{"compound": "dissociation of SbBr2(NH2) into SbBr(NH2) and Br in the gas phase", "method": "CCSD(T)//ωB97X-D3(BJ)", "remark": "not checked against measurements", "bond dissociation energy at 0 K [eV]": 2.86}
{"compound": "gas-phase dissociation Ga(NEt2) → Ga + NEt2", "method": "B2GP-PLYP-D3(BJ)//ωB97X-D3(BJ)", "remark": "not checked against measurements", "bond dissociation energy at 0 K [eV]": 3.19}
{"compound": "gas-phase dissociation AlF3(NCMe) → AlF2(NCMe) + F", "system": "NCMe: acetonitrile", "method": "CCSD(T)//ωB97X-D3(BJ)", "remark": "not checked against measurements", "bond dissociation energy at 0 K [eV]": 7.22}
{"compound": "gas-phase dissociation AlH(OtBu) → Al(OtBu) + H", "method": "PBE0-D3(BJ)//ωB97X-D3(BJ)", "remark": "not checked against measurements", "bond dissociation energy at 0 K [eV]": 1.47}
{"compound": "gas-phase dissociation Ru(OMe) → Ru + OCH3", "method": "ωB97M-V//ωB97X-D3(BJ)", "remark": "not checked against measurements; an atom's spin-orbit lowering may be too small", "bond dissociation energy at 0 K [eV]": 2.88}
{"compound": "dissociation of SnBrI into SnI and Br in the gas phase", "method": "r²SCAN-D4//ωB97X-D3(BJ)", "remark": "not checked against measurements", "bond dissociation energy at 0 K [eV]": 3.35}
{"compound": "gas-phase dissociation Rh(allyl)(CO)2 → Rh(allyl)(CO) + CO", "method": "B2GP-PLYP-D3(BJ)//ωB97X-D3(BJ)", "remark": "not checked against measurements", "bond dissociation energy at 0 K [eV]": 2.04}
{"compound": "loss of SiH3 from Co(SiH3)(CO) to give Co(CO) in the gas phase", "method": "CCSD(T)//ωB97X-D3(BJ)", "remark": "not checked against measurements", "bond dissociation energy at 0 K [eV]": 2.66}
{"compound": "gas-phase dissociation SnH2Et2 → SnHEt2 + H", "method": "CCSD(T)//ωB97X-D3(BJ)", "remark": "not checked against measurements", "bond dissociation energy at 0 K [eV]": 3.23}
{"compound": "gas-phase dissociation ReO(NMe2) → ReO + NMe2", "method": "CCSD(T)//ωB97X-D3(BJ)", "remark": "not checked against measurements; some of this molecule's thresholds have a large triples correction; a ground state's spin is unsure; lacks the spin-orbit correction", "bond dissociation energy at 0 K [eV]": 3.90}
{"compound": "O–F bond in gas-phase OF", "method": "CCSD(T)//ωB97X-D3(BJ)", "remark": "not checked against measurements", "bond dissociation energy at 0 K [eV]": 2.12}
{"compound": "gas-phase dissociation AlMe(vinyl) → Al(vinyl) + CH3", "method": "CCSD(T)//ωB97X-D3(BJ)", "remark": "not checked against measurements", "bond dissociation energy at 0 K [eV]": 1.81}
{"compound": "gas-phase dissociation AsH(vinyl) → As(vinyl) + H", "method": "ωB97M-V//ωB97X-D3(BJ)", "remark": "not checked against measurements", "bond dissociation energy at 0 K [eV]": 2.92}
{"compound": "gas-phase dissociation Ru(chd) → Ru + chd", "system": "chd: 1,3-cyclohexadiene", "method": "r²SCAN-D4//ωB97X-D3(BJ)", "remark": "not checked against measurements; an atom's spin-orbit lowering may be too small", "bond dissociation energy at 0 K [eV]": 2.45}
{"compound": "the gas-phase dissociation RhF(CO)3 → RhF(CO)2 + CO", "method": "r²SCAN-D4//ωB97X-D3(BJ)", "remark": "not checked against measurements", "bond dissociation energy at 0 K [eV]": 1.33}
{"compound": "the gas-phase dissociation BH(PH3) → B(PH3) + H", "method": "B2GP-PLYP-D3(BJ)//ωB97X-D3(BJ)", "remark": "not checked against measurements; a ground state's spin is unsure", "bond dissociation energy at 0 K [eV]": 3.92}
{"compound": "dissociation of FeH(CO)3 into Fe(CO)3 and H in the gas phase", "method": "ωB97M-V//ωB97X-D3(BJ)", "remark": "not checked against measurements", "bond dissociation energy at 0 K [eV]": 2.66}
{"compound": "dissociation of GeCl2Br2 into GeCl2Br and Br in the gas phase", "method": "ωB97M-V//ωB97X-D3(BJ)", "remark": "not checked against measurements", "bond dissociation energy at 0 K [eV]": 3.05}
{"compound": "the gas-phase dissociation Nb(NtBu)(NEt2)2 → Nb(NEt2)2 + NtBu", "method": "ωB97M-V//ωB97X-D3(BJ)", "remark": "not checked against measurements", "bond dissociation energy at 0 K [eV]": 5.35}
{"compound": "dissociation of S(O)H2 into H2S and O in the gas phase", "method": "CCSD(T)//ωB97X-D3(BJ)", "remark": "not checked against measurements", "bond dissociation energy at 0 K [eV]": 2.67}
{"compound": "dissociation of RuHCl2 into RuHCl and Cl in the gas phase", "method": "B2GP-PLYP-D3(BJ)//ωB97X-D3(BJ)", "remark": "not checked against measurements; a ground state's spin is unsure", "bond dissociation energy at 0 K [eV]": 3.84}
{"compound": "loss of SiH3 from Rh(SiH3)(CO)2 to give Rh(CO)2 in the gas phase", "method": "PBE0-D3(BJ)//ωB97X-D3(BJ)", "remark": "not checked against measurements", "bond dissociation energy at 0 K [eV]": 2.78}
{"compound": "I–Br bond in gas-phase IBr", "method": "r²SCAN-D4//ωB97X-D3(BJ)", "remark": "not checked against measurements", "bond dissociation energy at 0 K [eV]": 1.79}
{"compound": "dissociation of AlH2(SiH3) into AlH(SiH3) and H in the gas phase", "method": "PBE0-D3(BJ)//ωB97X-D3(BJ)", "remark": "not checked against measurements", "bond dissociation energy at 0 K [eV]": 3.29}